- 3C-gallium(III) phosphide: HSE06@PBE calculated band gap 2.27 eV [experimental value: band gap = 2.24 eV (300 K)]
- trigonal sulphur [#152]: GW (G0W0@PBE) calculated band gap 3.09 eV [experimental value: S (Fddd): band gap = 2.6 eV (300 K)]
- InAlSb2 [R3m], (11-20) surface, 11.2 Å film: GGA-PBEsol calculated band gap 0.52 eV
- MgCd2SeTe2 [Cm]: LAK calculated band gap 1.78 eV
- trigonal Sc2InY3Al6N12 [#157]: PBE0 calculated band gap 3.84 eV
- monoclinic HfPtS4 [#10]: HSE (remark: doubtful: the cell's symmetry or starting geometry may have kept it from a lower structure) calculated band gap 1.34 eV
- rhombohedral YBiSSe2 [#160], 2D slab, N = 2 layers: LDA calculated band gap 0.39 eV
- NbWSe4, 2D slab: GGA-PBE calculated band gap 0.00 eV
- iron, (0001)-oriented slab, thickness ≈ 10 Å, Co substituted for the outermost Fe: GGA-PBEsol (remark: doubtful) calculated band gap 0.00 eV
- cubic Sr2InPO6 (110) [#225], 8.2 Å thick: HSE06@PBE calculated band gap 1.73 eV
- hexagonal ordered Mg0.5Zn0.5O (11-20) [#187], 7.0 Å thick: HSE06@PBE calculated band gap 3.00 eV [experimental value: Mg0.5Zn0.5O (alloy): band gap = 4.5 eV (film)]
- Ti2CN [Pmmn], (001) surface, 12.0 Å film: GGA-PBEsol calculated band gap 0.00 eV
- zinc-blende aluminum arsenide (110) [#216], 8.0 Å thick: HSE calculated band gap 1.81 eV [experimental value: bulk AlAs (zinc blende, F-43m): band gap = 2.15 eV (300 K, indirect)]
- rhombohedral Al2CS [#160]: rVV10 calculated band gap 0.93 eV
- ordered GaTe0.5Se0.5, 2D slab: HSE06@PBE calculated band gap 1.98 eV
- monoclinic BiSbS3 [#8], 2D slab, N = 3 layers: r2SCAN+rVV10 calculated band gap 0.98 eV